- wurtzite AlN in P63mc, Be on Al's site next to a vacancy of Al, net spin 0 μB at charge 0 and 1 μB at charge -1: HISS (remark: the spin is unsure; may be a broken-symmetry spin state; such values missed their lab check) vertical luminescence energy for conduction-band electron capture, initial defect charge 0 3.73 eV, Franck-Condon photoionization energy for electron release from charge -1 5.38 eV, vertical emission energy for radiative hole capture at charge state -1 1.23 eV, vertical excitation energy from the VBM to the defect level, initial charge state 0 2.88 eV
- β-Si3N4 in P63/m, Si on N's site next to a vacancy of N, on the N site with 3 Si neighbours at a mean 1.73 Å and the N site with 3 Si neighbours at a mean 1.74 Å, net spin 1 μB at charge +1 and 0 μB at charge 0, in a metastable form at charge 0: DFT-HSE06 (remark: such energies were too low in their lab check) vertical luminescence energy for conduction-band electron capture, initial defect charge +1 2.84 eV, Franck-Condon photoionization energy for electron release from charge 0 4.68 eV, vertical emission energy for radiative hole capture at charge state 0 1.09 eV, vertical excitation energy from the VBM to the defect level, initial charge state +1 2.93 eV
- monoclinic hafnium(IV) oxide in P2_1/c, O self-interstitial, net spin 0 μB at charge +2 and 1 μB at charge +1: DFT-HSE06 (remark: a lower electronic state was found; such energies were too low in their lab check) vertical luminescence energy for conduction-band electron capture, initial defect charge +2 0.82 eV
- alpha-quartz silicon(IV) oxide in P3_221, defect pair of a P dopant on a Si site and an O vacancy, net spin 0 μB at charge +3 and 1 μB at charge +2, in a metastable form at charge +2: DFT-HSE06 (remark: it has rearranged away from the named sites; the pair isn't bound at some charges; an unsure charge correction; such energies were too low in their lab check) vertical luminescence energy for conduction-band electron capture, initial defect charge +3 2.27 eV, Franck-Condon photoionization energy for electron release from charge +2 6.68 eV, vertical emission energy for radiative hole capture at charge state +2 1.14 eV, vertical excitation energy from the VBM to the defect level, initial charge state +3 5.56 eV
- diamond-cubic germanium, O substitutional, net spin 0 μB at charge 0 and 1 μB at charge -1: HISS (remark: it has rearranged away from the named sites; such values missed their lab check) vertical luminescence energy for conduction-band electron capture, initial defect charge 0 0.50 eV, Franck-Condon photoionization energy for electron release from charge -1 0.75 eV, vertical emission energy for radiative hole capture at charge state -1 0.31 eV, vertical excitation energy from the VBM to the defect level, initial charge state 0 0.56 eV
- wurtzite gallium mononitride, N-on-Ga antisite defect, net spin 0 μB at charge +2 and 1 μB at charge +1, in a metastable form at charge +1: DFT-r2SCAN (remark: such energies were too low in their lab check) vertical luminescence energy for conduction-band electron capture, initial defect charge +2 1.10 eV, vertical excitation energy from the VBM to the defect level, initial charge state +2 1.26 eV
- 4H-SiC in P63mc, interstitial Ti, net spin 0 μB at charge +4 and 1 μB at charge +3: DFT-HSE06 (remark: an unsure charge correction; such energies were too low in their lab check) vertical luminescence energy for conduction-band electron capture, initial defect charge +4 2.49 eV, vertical excitation energy from the VBM to the defect level, initial charge state +4 0.65 eV
- diamond cubic elemental silicon in Fd-3m, Sn–vacancy pair, net spin 1 μB at charge -1 and 0 μB at charge -2: DD-r2SCAN (remark: it has rearranged away from the named sites; such values missed their lab check) vertical luminescence energy for conduction-band electron capture, initial defect charge -1 0.14 eV, Franck-Condon photoionization energy for electron release from charge -2 0.24 eV, vertical emission energy for radiative hole capture at charge state -2 0.90 eV, vertical excitation energy from the VBM to the defect level, initial charge state -1 1.00 eV
- α-Al2O3 in R-3c, P on O's site, net spin 0 μB at charge +5 and 1 μB at charge +4: DFT-HSE06 (remark: it has rearranged away from the named sites; an unsure charge correction; such energies were too low in their lab check) vertical luminescence energy for conduction-band electron capture, initial defect charge +5 4.61 eV, Franck-Condon photoionization energy for electron release from charge +4 7.29 eV, vertical emission energy for radiative hole capture at charge state +4 0.83 eV, vertical excitation energy from the VBM to the defect level, initial charge state +5 3.50 eV
- baddeleyite (zirconium(IV) oxide), Hg dopant on a Zr site, net spin 0 μB at charge +2 and 1 μB at charge +1: DD-r2SCAN (remark: such values missed their lab check) vertical luminescence energy for conduction-band electron capture, initial defect charge +2 3.94 eV
- zinc-blende SiGe in F-43m, interstitial W, an ordered alloy, net spin 1 μB at charge +1 and 0 μB at charge 0: DFT-r2SCAN (remark: such energies were too low in their lab check) vertical luminescence energy for conduction-band electron capture, initial defect charge +1 0.59 eV, vertical excitation energy from the VBM to the defect level, initial charge state +1 0.18 eV
- monoclinic gallium sesquioxide, Ni dopant on a Ga site, on the Ga site with 6 O neighbours at a mean 2.00 Å, net spin 1 μB at charge 0 and 2 μB at charge -1: DD-r2SCAN (remark: such values missed their lab check) vertical luminescence energy for conduction-band electron capture, initial defect charge 0 2.26 eV, Franck-Condon photoionization energy for electron release from charge -1 4.61 eV